Au4SeS [P-43m]; DD-r²SCANH with spin-orbit coupling; excess of the smallest direct bandgap over the fundamental bandgap at the DD-r2SCANH level: 0.00 eV
Li3ZnAlS4 [P21, No. 4]; DD-r²SCANH with spin-orbit coupling; excess of the smallest direct bandgap over the fundamental bandgap at the DD-r2SCANH level: 0.00 eV
bismuth selenobromide (BiSeBr) [Pnma, No. 62]; DD-r²SCANH with spin-orbit coupling; excess of the smallest direct bandgap over the fundamental bandgap at the DD-r2SCANH level: 0.07 eV
CsGaO2 [Fd-3m, No. 227]; DD-r²SCANH with spin-orbit coupling; excess of the smallest direct bandgap over the fundamental bandgap at the DD-r2SCANH level: 0.00 eV
RbF·H2O [Pnma, No. 62]; DD-r²SCANH with spin-orbit coupling; excess of the smallest direct bandgap over the fundamental bandgap at the DD-r2SCANH level: 0.00 eV
hexagonal yttrium hydroxide; DD-r²SCANH with spin-orbit coupling; excess of the smallest direct bandgap over the fundamental bandgap at the DD-r2SCANH level: 0.00 eV
M'-type lutetium tantalate; DD-r²SCANH with spin-orbit coupling; excess of the smallest direct bandgap over the fundamental bandgap at the DD-r2SCANH level: 0.32 eV
cadmium metaborate (CdB2O4) [P21/c, No. 14]; DD-r²SCANH with spin-orbit coupling; excess of the smallest direct bandgap over the fundamental bandgap at the DD-r2SCANH level: 0.01 eV
lithium carbonate (Li2CO3) [Cmc21, No. 36]; DD-r²SCANH; excess of the smallest direct bandgap over the fundamental bandgap at the DD-r2SCANH level: 0.25 eV
K2NiS2 [Immm, No. 71]; DD-r²SCANH; excess of the smallest direct bandgap over the fundamental bandgap at the DD-r2SCANH level: 0.45 eV
BaAgTeCl [P4/nmm]; DD-r²SCANH with spin-orbit coupling; excess of the smallest direct bandgap over the fundamental bandgap at the DD-r2SCANH level: 0.00 eV
La2TeI4 [C2/m, No. 12]; DD-r²SCANH with spin-orbit coupling; excess of the smallest direct bandgap over the fundamental bandgap at the DD-r2SCANH level: 0.26 eV
Ga2Al4O9 [P-3c1, No. 165]; DD-r²SCANH with spin-orbit coupling; excess of the smallest direct bandgap over the fundamental bandgap at the DD-r2SCANH level: 0.10 eV
LuAuO2 [P63/mmc, No. 194]; DD-r²SCANH with spin-orbit coupling; excess of the smallest direct bandgap over the fundamental bandgap at the DD-r2SCANH level: 0.00 eV
Pb2MgTeO6 [C2/m]; DD-r²SCANH with spin-orbit coupling; excess of the smallest direct bandgap over the fundamental bandgap at the DD-r2SCANH level: 0.01 eV
TlCu3S2 [P-3m1, No. 164]; DD-r²SCANH with spin-orbit coupling; excess of the smallest direct bandgap over the fundamental bandgap at the DD-r2SCANH level: 0.04 eV